{"formula": "CaYNi2As2", "sg": "P-3m1", "case": "Na(Ca) defect, 1 in 4", "xc": "DFT-HSE06", "electronic DOS in a window of about ±0.4 eV centered on the Fermi energy [states/eV per atom]": 0.288}
{"formula": "Bi2Se2Te", "sg": "Immm", "case": "(010) surface, 8.7 Å film", "xc": "DFT-HSE06", "specific surface energy [J/m²]": 0.21}
{"formula": "Ca2PtGe3", "sg": "P6/mmm", "case": "Si(Ge) defect, 1 in 12", "xc": "DFT-PBEsol", "electronic DOS in a window of about ±0.4 eV centered on the Fermi energy [states/eV per atom]": 0.261}
{"formula": "Ti3Se4STe", "sg": "Cm", "xc": "vdW-DF-cx", "calculated energy band gap [eV]": 0.00}
{"formula": "CaAu6Ge2", "sg": "P4/mmm", "case": "neutral Va(Au) defect (14-fold site), 36-atom cell, from the pure elements", "xc": "DFT-PBEsol", "ΔE_f [eV]": 0.68}
{"formula": "BaAg2GaGe", "sg": "P4/nmm", "case": "neutral Ga vacancy, 30-atom cell, from the pure elements", "xc": "DFT-r2SCAN", "ΔE_f [eV]": 0.81}
{"formula": "TiMo6", "sg": "Fmmm", "case": "(100) surface, 6.3 Å film", "xc": "r2SCAN+SOC", "remark": "doubtful", "electronic DOS in a window of about ±0.2 eV centered on the Fermi energy [states/eV per atom]": 1.109}
{"formula": "Zr4NbC4", "case": "(001) film, about 9 Å thick (on the ordered crystal's own axes)", "xc": "DFT-HSE06", "remark": "doubtful: this k-mesh is coarse for a metal", "WF [eV]": 3.37}
{"formula": "In3GaAl2N6", "sg": "C2", "case": "(100)-oriented surface, 5.0 Å film", "xc": "DFT-HSE06", "calculated energy band gap [eV]": 1.72}
{"formula": "VNiGe", "sg": "P2_1/m", "case": "(001)-oriented surface, 20.1 Å film", "xc": "r2SCAN+rVV10", "WF [eV]": 4.31}
{"formula": "SnSiGe2", "sg": "Pm", "case": "neutral Ge(Sn) defect (next to 3 Ge and 1 Sn), 32-atom cell, from the pure elements", "xc": "r2SCAN+rVV10", "ΔE_f [eV]": -0.11}
{"formula": "La3CoAl3Si2", "case": "(10-10) film, about 12 Å thick (on the ordered crystal's own axes), with Sc for the outermost La", "xc": "DFT-r2SCAN", "WF [eV]": 3.79}